Calculated properties

We ran r2SCAN molecular dynamics on one impact of a neutral 25 eV Ar atom on F-covered W(110) (14.2 F nm⁻², added to the bare surface) (incident along the normal, aimed at a point 0.1 Å from the middle of the widest gap between the top atoms, on a line that passes 1.92 Å from F 1.6 Å above the top and 1.74 Å from F 1.2 Å above the top, slab at 0 K, depths below the host's highest atom, negative above it) (remark: one trajectory, not a mean) and found that its distance from the projectile to its nearest atom (at 40.9 fs) is 2.00 Å, its distance from the projectile to its nearest atom (at 51.5 fs) is 2.12 Å, its distance from the projectile to its nearest atom (at 61.9 fs) is 2.32 Å, its distance from the projectile to its nearest atom (at 71.9 fs) is 2.70 Å, its distance from the projectile to its nearest atom (at 81.7 fs) is 3.06 Å and its distance from the projectile to its nearest atom (at 91.6 fs) is 3.41 Å.

We ran r2SCAN+rVV10 on tetragonal (P42/nmc) ZrO2 with Sc on 12.5% of the cation sites and compensating vacancies on 3.12% of the O sites (clamped to the polar phase's (111) plane at +2% biaxial strain, in its own lowest orientation, one quasi-random Zr28Sc4O62 cell) (remark: not checked against measurements; the tetragonal cell is distorted, and is tetragonal only on average) and found that its shortest edge of the pseudocubic cell is 5.105 Å, its middle edge of the pseudocubic cell is 5.126 Å and its longest edge of the pseudocubic cell is 5.204 Å.

We ran rev-vdW-DF2 on r2SCAN+rVV10 geometries on one H2O molecule in amorphous GeS2 (remark: not checked against measurements; a learned potential made the glass) and found that its solution energy at the lowest site (from the free gas, negative if bound, median over 5 cells) is -0.51 eV.

We ran optB86b-vdW on a bilayer of GaSe-type Ga2SSe (Se-Ga-Ga-S from the bottom) on SnS2 in AbC BccB stacking (sites lettered from the bottom, anions in capitals, strained to a common lattice) (remark: not checked against measurements) and found that its electrostatic potential step (vacuum above minus below) is -143.2 mV, its interlayer shear mode of rigid layers is 16.3 cm-1 and its interlayer breathing mode of rigid layers is 30.5 cm-1.

When In migration by the vacancy mechanism in MoP in P-6m2 (on Mo's site, paired with a vacancy of Mo, rich limits set by the pure elements or spontaneous vacancies, ignoring other compounds) is calculated with optB86b-vdW on r2SCAN geometries (remark: the same calculation in r2SCAN missed its lab check; a structure wasn't relaxed in its final electronic state; a saddle isn't fully relaxed; diffusion in real samples may be far faster), the activation energy of diffusion with equilibrium vacancies (Mo-rich) is 5.80 eV and the activation energy of diffusion with equilibrium vacancies (P-rich) is 4.43 eV.

We ran RPBE on diffusion of the pair of substitutional Cl and a vacancy on Ni sites along the (011) twin boundary in MnP-type NiSi (remark: not checked against measurements; may depend on the cell's width; the defect's lowest form includes an antisite, and might come apart) and found that its segregation energy from the same defect in bulk NiSi (negative if bound) is -0.68 eV.

We ran PBEsol on HSE06 geometries on the V$_\text{Ga}$–Sc$_\text{Ga}$ center in GaN (charge 0, spin 3/2, about Cs symmetry, nucleus: Ga with 4 N at 1.93 to 1.95 Å, 1.93 Å from the atom with the most spin, mean of 2 alike) and found that its quadrupole coupling eQVzz/h of ⁶⁹Ga is 10.4 MHz and its net spin on the atom (in its Voronoi cell) is -0.002 electrons.

When the reaction Co(CH2CHCH2)(CO)3(g) + 4 SiH3Cl(g) → CoSi2(s) + 2 SiCl2(g) + 3/2 C2H2(g) + 3 CO(g) + 7 H2(g) is calculated with r2SCAN+rVV10//rev-vdW-DF2 (remark: this method missed its lab check, putting depositions too far uphill), the electronic reaction energy is 7.86 eV, the reaction free energy with each gas at 1 bar (200 °C) is 1.90 eV, the reaction free energy with each gas at 1 bar (300 °C) is 0.82 eV and the reaction free energy with each gas at 1 bar (400 °C) is -0.27 eV.

We ran r2SCAN molecular dynamics on the In primary knock-on atom (PKA) in cubic InP in No. 216 (one 14.3 eV recoil event along [0.34 0.92 -1] in a 144-atom cell at 0 K, 4-fold coordinated by P, launched 49° from the vector to a bonded neighbour, initial line of flight passing 1.0 Å from the In atom 4.0 Å ahead) and found that its kinetic energy of the struck atom (at 7.5 fs) is 13.83 eV, its kinetic energy of the struck atom (at 9.83 fs) is 13.54 eV, its kinetic energy of the struck atom (at 14.58 fs) is 12.81 eV, its kinetic energy of the struck atom (at 21.98 fs) is 11.61 eV, its kinetic energy of the struck atom (at 35.14 fs) is 9.78 eV and its kinetic energy of the struck atom (at 49.75 fs) is 7.23 eV.

We ran HSE06 on r2SCAN+rVV10 geometries on (Ga, Y) co-doped layered hexagonal AlN with 16.7% Ga and 16.7% Y on the cation sites, layers held flat (zero external stress, random alloy modelled by one Al$_{32}$Ga$_8$Y$_8$N$_{48}$ SQS) (remark: this method missed its lab check) and found that its calculated band gap (counting any defect levels) is 3.25 eV.

When one impact of a neutral 50 eV Ar atom on Si(111) fully capped with H on top Si sites, 7.8 nm⁻² of which have been exchanged for F (impinging normally, impact parameters 1.72 Å (F, 1.6 Å above the top) and 1.72 Å (Si, at the top), slab 0 K, at the peak-force instant for the projectile) is calculated with r2SCAN (remark: not checked against measurements; one trajectory, not a mean), the potential energy (relative to the slab at rest and the projectile far away) is 24.59 eV.

We ran r2SCAN with a full core hole on an O atom (neighbours Ga at 1.88 Å (which has 4 O), Zn at 2.01 Å (4 O), Zn at 2.02 Å (4 O), Zn at 2.14 Å (4 O)) in low-density a-InGaZnO$_4$ (ρ = 5.24 g/cm³) (pristine structure from quench run 8, 1 eV line broadening, absolute energy scale set by the measured peak of ZnO) (remark: not checked against measurements; a learned potential made the glass) and found that its peak cross-section of the O K-edge absorption (1st of 3 peaks) is 1.25 Mb, its peak cross-section of the O K-edge absorption (2nd of 3 peaks) is 1.26 Mb and its peak cross-section of the O K-edge absorption (3rd of 3 peaks) is 0.42 Mb.

When the V$_\text{Cd}$–V$_\text{Cd}$ center in CdTe (charge -2, atom: Cd with 3 Te at 2.76 to 2.79 Å, 5.1 Å from the defect) is calculated with r2SCAN ΔSCF (remark: such values missed their lab check, which had only other elements), the core-level Cd 3d binding-energy shift (relative to the perfect crystal) is 0.17 eV, the initial-state part of the Cd 3d shift (relative to the perfect crystal) is 0.11 eV and the final-state (screening) part of the Cd 3d shift (relative to the perfect crystal) is 0.06 eV.

We ran RPBE//r2SCAN+rVV10 on the etch step (*Ge)SiCl3 + HCl(g) → *GeH + SiCl4(g) (HCl breaking the last Si-Ge back bond) on Ge(111), with one H on each top Ge atom (1.25 nm² cell) (remark: not checked against measurements) and found that its adsorption energy before reaction (negative if bound) is 0.08 eV, its reaction energy (from the separated reactants to the separated products) is -0.77 eV, its reaction energy (from the separated reactants to the adsorbed products, before desorption) is -0.63 eV and its desorption energy of the gaseous product is -0.15 eV.

We ran r2SCAN on an extra Sb atom in amorphous W50Si20N30 (relaxed from the largest voids, mean over sites) (remark: a learned potential made the glass) and found that its Bader charge of Sb (at rest) is -0.11 e, its Bader volume of Sb (at rest) is 20.9 Å³, its magnetic moment of Sb (at rest) is 0 μB and its distance from Sb to its nearest atom (at rest) is 2.58 Å.

We ran LAK on r2SCAN geometries on an O atom (bonded to 2 In and 2 Zn at 1.97 to 2.19 Å) in amorphous indium-zinc oxide (1:2 In:Zn) (pristine, quenched model 3) (remark: such values missed their lab check; a learned potential made the glass) and found that its quadrupole coupling C_Q of ¹⁷O is 3.11 MHz.

When the aqueous-phase scission of the Si–Si bond in SiH$_3$-SiH$_3$ (a molecular model of silicon) by HF (6 extra explicit H2O, [etchant] = 1 M, associative alternative to the lowest pathway found) is calculated with ωB97M-V/C-PCM//B3LYP-D4 (remark: this method missed its lab check; rough, as a constrained structure stands in for a saddle), the Gibbs energy barrier at 25 °C (largest rise from the reactants or any minimum reached first) is 119.9 kJ/mol.

When (111) cleavage through a layer of substitutional V on Ir sites in cubic Ir in No. 225 (3.91 V atoms/nm² (1 per 4 primitive surface cells), charge-neutral supercell, cleaved between atomic layers 2.22 Å apart) is calculated with RPBE on rescaled r2SCAN geometries (remark: not checked against measurements; may be of another magnetic state), the change in the rigid work of separation per V atom (from the pure crystal's) is 0.69 eV, the peak traction (in rigid separation, estimated at r2SCAN's peak opening) is 39.0 GPa and the relative change in the peak traction (from the pure crystal's, estimated at r2SCAN's peak opening) is 4.5 %.

We ran r2SCAN on hexagonal Zr in No. 194 (pure shear stress on the (0001) plane in the [2$\bar{1}$$\bar{1}$0] direction) (remark: this method missed its lab check) and found that its ideal shear strength (first peak of the true stress) is 3.69 GPa and its ratio of the ideal strength to the shear modulus is 0.110.

When the band of the Si-O stretch of O bonded to Hf and Si (mixed with the umbrella of SiH3 bonded to O; antisymmetric Hf-O stretch of O bonded to Hf and Si; the lower in wavenumber of 2 such; one mode per cell) at the reacting site after the step Hf-O-H* + SiH3(NiPr2) → Hf-O-SiH3* + HNiPr2 (earlier: HfCl4 binds at O-H and loses Cl as HCl, then H2O replaces the grafted group's Cl with OH, releasing HCl (three times)) on α-cristobalite SiO2(101) with 4.9 single silanols per nm² (1.6 nm² cell) is calculated with r2SCAN+rVV10 (remark: such values missed their lab check in r2SCAN+rVV10; the product may have lower forms), the harmonic wavenumber is 1036 cm-1 and the harmonic wavenumber with D in place of H is 1016 cm-1.

We ran r2SCAN on the Σ3 (111)[1-10] symmetric tilt grain boundary in CsCl-type RhAl (pulled along its normal at 0 K with the lateral lattice held, 28-site bicrystal 4.2 Å across at its narrowest with boundaries 12 Å apart) (remark: not checked against measurements) and found that its change in the ideal tensile strength from the perfect crystal's (that being pulled the same way in its smallest cell) is -33.0 %.

When gas-phase protolytic ligand exchange between InF$_3$ and CH$_3$CH(CH$_3$)OH forming In(CH$_3$CH(CH$_3$)O)F$_2$ and HF is calculated with collision-limit rate theory on r2SCAN-D4//ωB97X-D3(BJ) (remark: the same calculation in ωB97M-V missed its lab check on rates; no saddle was found, and the real rate may be far lower; the pair may be trapped as a complex), the log10 of an upper bound on the rate constant in cm³ molecule⁻¹ s⁻¹ (100 °C, high-pressure limit) is -12.2, the log10 of an upper bound on the rate constant in cm³ molecule⁻¹ s⁻¹ (200 °C, high-pressure limit) is -12.0, the log10 of an upper bound on the rate constant in cm³ molecule⁻¹ s⁻¹ (300 °C, high-pressure limit) is -11.8 and the log10 of an upper bound on the rate constant in cm³ molecule⁻¹ s⁻¹ (400 °C, high-pressure limit) is -11.7.

When an N atom (bonded to 3 Ga at 1.91 to 1.95 Å and 1 Al at 1.92 Å; 2.3 Å from the defect's centre; 6.1 Å into the Al0.25Ga0.75N from the interface at the Ga face (0001) of GaN) at interstitial H (charge -1; 4.8 Å into the Al0.25Ga0.75N from the interface at the Ga face (0001) of GaN) in a stack of pseudomorphic Al0.25Ga0.75N on GaN(0001) is calculated with HSE06 ΔSCF (remark: atoms' shifts narrowly missed their lab check; one small model of the interface; the alloy is an ordered stand-in), the core-level N 1s binding-energy shift (relative to the same atom without the defect) is -0.56 eV.

We ran HSE06 on Al on Zr's site next to a vacancy of O in monoclinic ZrO2 in P21/c (charge +2, spin 1/2, on the O site with 3 Zr at a mean 2.09 Å, about C1 symmetry, nucleus: Zr with 6 O at 2.02 to 2.22 Å, 2.15 Å from the atom with the most spin) (remark: the isotropic part lacks core polarization) and found that its axial ⁹¹Zr hyperfine coupling b (A∥ = a + 2b) is 0.54 MHz.

We ran optB86b-vdW on a bilayer of GaSe-type Ga2SeTe (Se-Ga-Ga-Te from the bottom) in AbbA CbbC stacking (stacking sequence read from the bottom up, capital letters denote anions) (remark: not checked against measurements) and found that its valence band maximum relative to the vacuum above is -4.967 eV and its conduction band minimum relative to the vacuum above is -4.081 eV.

We ran r2SCAN on a Zn atom (bonded to 4 O; 3.74 Å from the defect) (the lower in shift of 2 such) at interstitial H (charge -1; as a hydroxyl; nearest metals Zn at 2.5 Å, Zn at 2.6 Å, Ga at 2.7 Å, In at 2.7 Å and In at 2.8 Å) in amorphous In-Ga-Zn-O (In:Ga:Zn = 5:1:6) (remark: not checked against measurements; a learned potential made the glass; it may ionize in a larger cell; metals trap two of the electrons, and in HSE06 such forms are almost never as stable as charge +1; includes a lasting rearrangement of the glass; without the cell's charged background, about 0.2 eV higher per unit of positive charge; with the core hole its sign may differ) and found that its initial-state Zn 1s binding-energy shift (relative to its element's mean in the defect-free film) is -0.27 eV and its initial-state Zn 1s binding-energy shift (relative to the same atom without the defect) is -0.15 eV.

When the pre-reactive complex for gas-phase ligand exchange between Sn(CH3)4 and AlCl3 to form Sn(CH3)3Cl and Al(CH3)Cl2 (S = 0) is calculated with ωB97X-D3(BJ), the entropy at 298 K and 1 bar relative to the separated reactants is -151.1 J/(mol K) and the total Hirshfeld charge on the first reactant's atoms is 0.30 e.

When an O atom (in OH; bonded to H, and to C of the surface) of reacted atomic O (turned into OH (with H from the slab, on C)) on H-terminated diamond(111) surface, one H atom per outermost C atom (coverage = 1.14/nm2) is calculated with HSE06 ΔSCF on r2SCAN+rVV10 geometries (remark: other products may be lower), the core-level O 1s binding energy (from the vacuum level of the adsorbate-free surface, calibrated to one measured line) is 536.40 eV.

When substitutional Co on the Ir site at the Σ3 (111)[1$\bar{1}$0] symmetric tilt grain boundary of CsCl-type IrAl (on the Ir site under the strongest compression, 1 solute/0.62 nm²) is calculated with r2SCAN (remark: not checked against measurements), the segregation energy from a substitutional site in bulk IrAl (negative if bound) is 0.65 eV.

We ran HSE06 on Ca on Al's site next to Li on Al's site in wurtzite AlN in P63mc (charge 0, spin 1/2, about C1 symmetry, nucleus: Li with 4 N at 1.87 to 2.04 Å, part of the defect, 2.04 Å from the atom with the most spin) and found that its isotropic ⁷Li hyperfine coupling a is -4.91 MHz, its axial ⁷Li hyperfine coupling b (A∥ = a + 2b) is -2.40 MHz, its net spin on the atom (in its Voronoi cell) is 0.046 electrons and its net p spin on the atom (in its PAW sphere) is 0.004 electrons.

When the La$_\text{Al}$–Ge$_\text{Al}$ center in α-Al$_2$O$_3$ in No. 167 (charge +2, spin 1/2, about C1 symmetry, nucleus: La with 11 O at 2.13 to 3.04 Å, part of the defect, 4.13 Å from the atom with the most spin) is calculated with HSE06 (remark: the isotropic part lacks core polarization), the principal ¹³⁹La hyperfine value (smallest in size) is -0.41 MHz, the principal ¹³⁹La hyperfine value (middle in size) is -0.96 MHz and the principal ¹³⁹La hyperfine value (largest in size) is 134 MHz.

We ran r2SCAN on r2SCAN+rVV10 geometries on one H2 molecule in amorphous Zr2Al2O7 (at one cell's lowest site, centred 2.26 Å from the nearest atom of the undisturbed glass, closest contact H to O 2.01 Å) (remark: not checked against measurements; a learned potential made the glass; for the intact gas, which may also react with the glass) and found that its solution energy (from the free gas, negative if bound) is 0.25 eV.